formula & space group & case & method & remark & result \\
\hline
Au3Ag7Al & P3 & neutral Au vacancy, 33-atom cell, from the pure elements & SevenNet-0 (machine-learned potential) & - & energy of formation 0.82 eV \\
SnLaO$_{2}$Br & Fmm2 & - & rSCAN & - & calculated E$_{gap}$ 2.58 eV \\
Cs$_{2}$Te$_{3}$ & Cmc2$_{1}$ & barium dopant on a cesium site (8-fold site), x_Ba = 25% & r²SCAN & - & cell parameter a 8.827 angstrom; unit-cell parameter b 11.37 angstrom; lattice parameter c 8.497 angstrom; average nearest-neighbor distance at the 8-coordinate dopant site 3.772 angstrom; volume change per atom -9.492 % \\
Ga$_{5}$Zn$_{2}$Ag$_{4}$(110) surface & C2/m & slab thickness = 8.7 Å & MS-PBEl & doubtful: it includes the strain energy of another functional's geometry & surface energy γ 0.65 J m-2 \\